Calculated properties

bare anatase TiO2(101), reaction Si2Cl6 → SiCl3* + SiCl3* (dissociative adsorption; SiCl3 = trichlorosilyl), 1.16 nm² cell
functional: r²SCAN+rVV10
remark: not checked against measurements
adsorption energy before reaction (negative if bound): -0.86 eV
reaction energy (from the separated reactants to the product): -0.97 eV
reaction energy (from the separated reactants to the product, at the best site found): -1.05 eV

OH-terminated α-cristobalite SiO2(101) with 4.9 single Si-OH groups per nm², band of the skeletal bend at C bonded to three C and Ru (2 modes per cell) at the reacting site before the step O-Ru(EtCp)* + N2H4 → O-Ru(NHNH2)* + EtCpH (earlier: Ru(EtCp)(dmpd) binds at O-H and loses dmpd as Hdmpd; dmpd = 2,4-dimethylpentadienyl), supercell cross-section 1.6 nm²
functional: r²SCAN+rVV10
remark: such values missed their lab check in r2SCAN+rVV10
harmonic wavenumber (intensity-weighted mean): 607 cm-1
harmonic wavenumber with D in place of H: 536 cm-1

2×1-reconstructed Si(001) with all other surface sites terminated by H, reaction CH3* + H* → CH4(g) (recombinative desorption) at facing atoms of two dimer rows (Si-CH3 and Ge-H), slab area 2.36 nm² per cell
functional: transition-state theory on RPBE//r²SCAN+rVV10
remark: r2SCAN+rVV10 missed its lab check on barriers
log10 of the rate constant of crossing the barrier in s⁻¹ (400 °C): -6.5
log10 of the rate constant of crossing the barrier in s⁻¹ (600 °C): -2.1
log10 of the rate constant of crossing the barrier in s⁻¹ (800 °C): 0.7
log10 of the rate constant of crossing the barrier in s⁻¹ (1000 °C): 2.6

2H-AlN, nearest-neighbor Li_Al–Ga_Al pair, charge +1, spin 3/2, about Cs symmetry, nucleus: N with 2 Al at 1.89 Å, 1 Ga at 1.96 Å and 1 Li at 2.08 Å, 3.48 Å from the atom with the most spin
functional: DD-PBE0 on HSE06 geometries
isotropic ¹⁴N hyperfine coupling a: 6.51 MHz
axial ¹⁴N hyperfine coupling b (A∥ = a + 2b): 11.0 MHz
quadrupole coupling eQVzz/h of ¹⁴N: 4.97 MHz
net spin on the atom (in its Voronoi cell): 0.701 electrons

Sb diffusion along the Σ5(210)[001] STGB in fcc Rh
functional: RPBE
remark: the same calculation in r2SCAN missed its lab check
energy of the substitutional Sb above the most stable state of Sb there: 0.00 eV
energy of the pair of substitutional Sb and a vacancy on Rh sites above the most stable state of Sb there: 0.44 eV
energy of the Sb interstitial or interstitialcy above the most stable state of Sb there: 1.02 eV

antipolar Pbca phase of HfO2 with La and Nb substituted on 6.25% and 6.25% of the cation sites, respectively, in-plane lattice fixed to the polar phase's (001) plane at 0% biaxial strain, most stable orientation of this phase, one Hf28La2Nb2O64 special quasirandom structure
functional: r²SCAN+rVV10
effective coordination number of La: 6.9
mean bond length of La: 2.369 Å
effective coordination number of Hf: 6.8
mean bond length of Hf: 2.136 Å
effective coordination number of Nb: 6.7
mean bond length of Nb: 2.054 Å

Sc,V:HfO2, orthorhombic Pbcn, 6.25% Sc + 6.25% V on cation sites, cell and ions relaxed to zero stress, single Hf28Sc2V2O64 SQS cell
functional: r2SCAN meta-GGA
remark: not checked against measurements
energy relative to the polar Pca21 phase: -12.2 meV per formula unit

gaseous Cr(C10H21O)3O (C10H21O has SMILES CC(C)(C)C(C)([O-])C(C)(C)C), from the C2/c crystal, 4 f.u. per primitive cell
functional: rev-vdW-DF2
dipole moment: 1.16 D
mean Cr-O bond length: 1.727 Å

a shorted capacitor of polar (Pca21) Hf0.5Zr0.5O2 (001) between N-ended TiN(111) electrodes, 8 cation planes thick, ordered alloy, rock-salt TiN strained to fit the film, abrupt single-domain model, polarization counted from cubic fluorite, with 1/2 O removed for each outermost cation at its top interface, polarized toward the top interface
functional: PBEsol with a finer k-mesh on r²SCAN+rVV10 geometries
remark: not checked against measurements; an electrode reconstructed; an electrode reconstructed in the reference capacitor; includes any change in the interface's reconstruction
energy change from the stoichiometric interface (relative to O2 at 0 K, uncorrected): 1.92 eV per O removed

Ca-doped polar orthorhombic ZrO2 (Pca2₁) with Ca on 6.25% of cation sites and charge-compensating vacancies on 3.12% of O sites, (001) film under +2% biaxial strain, one quasirandom Zr30Ca2O62 supercell, lowest of the unconstrained polarization-reversal paths found, 32 f.u. reversed
functional: HSE06 on r²SCAN+rVV10 geometries
remark: the polar phase is strongly distorted
theoretical band gap (at the transition state): 5.12 eV

CHOH adsorbed on Ru(0001) precovered with 3.1 Me-amd per nm², 1.59 nm² cell, Me-amd: N,N'-dimethylacetamidinate
functional: rev-vdW-DF2
remark: an adsorbed state may be short-lived
net Bader charge on the adsorbate: -0.46 e
work function change on adsorption: -0.03 eV
highest harmonic wavenumber of the adsorbate: 2831 cm-1

monoclinic ZrO2, nearest-neighbor Ga_Zr–C_O pair, charge +2, spin 1/2, on the O site with 3 Zr at a mean 2.09 Å, about C1 symmetry, nucleus: Ga with 1 C at 1.90 Å and 4 O at 1.93 to 2.04 Å, part of the defect, 1.9 Å from the atom with the most spin
functional: HSE06 hybrid DFT
remark: the isotropic part lacks core polarization
principal ⁶⁹Ga hyperfine value (smallest in size): 291 MHz
principal ⁶⁹Ga hyperfine value (middle in size): 294 MHz
principal ⁶⁹Ga hyperfine value (largest in size): 337 MHz